DFT results

With HSE, we obtain for the Ga–F complex (Ga<sub>Si</sub>–F<sub>C</sub>) in 4H-SiC (4H polytype, charge +1, spin 1/2, on the hexagonal site of Si and the quasi-cubic site of C, about C1 symmetry, nucleus: Ga with 3 C at 1.94 to 1.95 Å, part of the defect, 3.44 Å from the atom with the most spin) (remark: this charge is never the stable one; the isotropic part lacks core polarization) a ⁶⁹Ga isotropic hyperfine coupling of 38.4 MHz and a Ga-69 dipolar hyperfine constant A<sub>dip</sub> (A∥ = A<sub>iso</sub> + 2A_dip) of 17.8 MHz.